| crystal | symmetry | case | method | averaged surface energy E_surf [J/m^2] | mean surface stress (fxx + fyy)/2 (tension positive) [N/m] |
|---|---|---|---|---|---|
| (11-21)-oriented TaFeB surface | P-62m | 2 B termination above 2 Ta and, on the other side, FeB termination above Ta | r²SCAN | 3.28 | 2.7 |
| Sn2S3 | P21/m | (100) surface, ending in Sn over S and, on the other side, ending in S over SnS | r2SCAN+rVV10 | 0.34 | 0.4 |